Simulation summary

Compound; Symmetry; Case; experimental value; Functional; Remark; Result
gamma′-Fe4N; Pm-3m; (111) surface, ending in half a plane of N over 4 Fe; -; r2SCAN; -; out-of-plane displacement of outer nitrogen atoms (positive away from the slab centre) -0.01 Å
orthorhombic Ba1 Ca1 O2; Pnma; H interstitial, in the growth regime where the defect forms most readily; -; r2SCAN with HSE06 band edges; further charges may be stable; "E_f(q = +1, EF = E_VBM) -1.23 eV; E_f(q = -1, EF = E_VBM) 4.23 eV"
orthorhombic Pt1 Rh1 Sr1; Imma; (101) surface, terminated by half a layer of Rh over Sr; -; r2SCAN; -; surface energy σ 1.27 J m-2
TlSe-type InGaTe2; I4/mcm; (110) surface, ending in half a plane of In over Te; -; r2SCAN+rVV10; -; surface energy σ 0.29 J m-2
monoclinic Cl3 I1; P2₁/c; -; Cl3 I1 (P-1): formation enthalpy -89 kJ/mol (298 K); r2SCAN+rVV10; -; formation enthalpy -0.36 eV/atom
orthorhombic Ge1 Mg1 Sr1; Pnma; B substitutional on Ge, in the growth regime where the defect forms most readily; -; r2SCAN with HSE06 band edges; -; "E_f(q = 0, EF = E_VBM) 2.22 eV; E_f(q = -1, EF = E_VBM) 2.23 eV"
orthorhombic Au1 Ca2 Zn1; Amm2; (001) surface, terminated by Ca over Au and, on the other side, terminated by Ca over Zn; -; r2SCAN; -; "mean specific surface energy 0.55 J m-2; directionally averaged mean tensile surface stress f 0.6 N/m"
rhombohedral Ca3 S8 Sc1 Y3; R3̄m; (0001) surface, terminated by half a layer of Ca over S; -; r2SCAN; -; vacuum work function 2.60 eV
triclinic P4 Ru1 Si4; P1; N substitutional on P, 1a site at (0.77, 0.64, 0.56); -; HSE06; further charges may be stable; "transition level (2-/0) above Ev 1.98 eV; transition level (2-/0) below Ec 0.26 eV"
cubic Co1 In1 Ir1 Zr1; F4̄3m; (100) surface, terminated by half a layer of CoIr over ZrIn; -; r2SCAN; -; scalar surface stress ½ Tr f (positive if tensile) 1.4 N/m
monoclinic Cu2 Hf1 Se3; C2/m; Br substitutional on Se, on the 4i (0.42, 0, 0.65) site; -; HSE06; -; "donor level (0/1+) above Ev 1.21 eV; donor ionization energy (0/1+) 0.06 eV"
full-Heusler YPd₂Sn; -; (111) surface, terminated by half a layer of Sn over Pd; -; r2SCAN; -; surface energy σ 1.25 J m-2